amorphous SiO$_{2}$ surface with an OH density of 4.1 nm⁻², reaction O-H* + HfCl4 → O-HfCl3* + HCl at a full inhibitor layer of 1,3-dimethylimidazol-2-ylidene (bound by IMe + H* → C5H9N2*; 0.7 per nm²), A = 1.45 nm² per cell; optB88-vdW//r2SCAN+rVV10 (remark: not checked against measurements; one patch of a glass that a learned potential made; the slab has a lower form); transition-state energy (relative to the separated reactants): -1.44 eV; activation barrier (from the adsorbed state): 0.79 eV; shift of the transition-state energy by the inhibitor (inhibited less uninhibited surface, each at its best site): -0.75 eV; reaction energy (from the separated reactants to the adsorbed products): -1.86 eV; reaction energy (from the separated reactants to the separated products): -1.43 eV
a free-standing (101) film of 8 cation layers cut from polar orthorhombic (Pca21) Hf0.5Zr0.5O2, polar axis c, Hf and Zr in alternate planes, with 3 H2O taken up on each face and 1 × (H⁺ taken off on the positive face and H⁺ added on the negative face) per 37 Å² cell; r2SCAN+rVV10 (remark: not checked against measurements; some molecules are loosely bound and turn easily; sensitive to the arrangement of H; the k-mesh can miss a band edge); ionisation energy (polarization's positive face): 5.55 eV; ionisation energy (polarization's negative face): 5.97 eV; electron affinity (polarization's positive face): 1.09 eV; electron affinity (polarization's negative face): 1.50 eV; computed band gap (counting any surface states): 4.47 eV
polar orthorhombic (Pca21) Hf0.5Zr0.5O2 with Ba on 3.12% of the cation sites and compensating vacancies on 1.56% of the O sites, (111) film at 0% biaxial strain, one quasi-random Zr16Hf15BaO63 cell; r2SCAN+rVV10; effective coordination number of O: 3.3; mean bond length of O: 2.136 Å
gas-phase ion-pair formation e⁻ + Mo(CO)4(PMe3) → Mo(CO)3(PMe3)⁻ + CO⁺ + e⁻; ωB97M-V//ωB97X-D3(BJ) (remark: not checked against measurements); thermochemical threshold energy at 0 K: 14.89 eV